AlBN$_{2}$ (P-4m2, no. 115), neutral nitrogen vacancy, under -1.2% of biaxial strain in the (001) plane, 64-atom cell; LDA; mean outward NN displacement Δr around the defect 0.018 Å; largest displacement of a host atom 0.259 Å
Cu$_{2}$GaAlO$_{4}$ (P-3m1, no. 164), neutral copper vacancy, 32-atom cell; PBE; mean outward NN displacement Δr around the defect 0.055 Å; largest displacement of a host atom 0.060 Å
WMoP3As (Cm), neutral W vacancy, 36-atom cell; PBE; mean outward NN displacement Δr around the defect -0.035 Å; largest displacement of a host atom 0.250 Å
o-phosphoric anhydride, neutral oxygen vacancy (site 2 of 3), 42-atom cell; PBEsol; mean outward NN displacement Δr around the defect -0.217 Å; largest displacement of a host atom 0.292 Å
thorium(IV) silicate (I4$_{1}$/amd, no. 141), neutral oxygen vacancy, 36-atom cell; r2SCAN; mean outward NN displacement Δr around the defect -0.178 Å; largest displacement of a host atom 0.185 Å
ordered Zr$_{0.25}$Ti$_{0.75}$Si (Pm, no. 6), neutral titanium vacancy (site 3 of 3), 32-atom cell; PBEsol; mean outward NN displacement Δr around the defect -0.051 Å; largest displacement of a host atom 0.104 Å
ordered Mg$_{0.4}$Zn$_{0.6}$O (Imm2, no. 44), neutral oxygen vacancy (site 2 of 3), 30-atom cell; PBEsol; mean outward NN displacement Δr around the defect -0.102 Å; largest displacement of a host atom 0.257 Å
LuNaSSe (I4$_{1}$md, no. 109), neutral sodium on the lutetium site, 32-atom cell; r2SCAN; mean outward NN displacement Δr around the defect 0.110 Å; largest displacement of a host atom 0.185 Å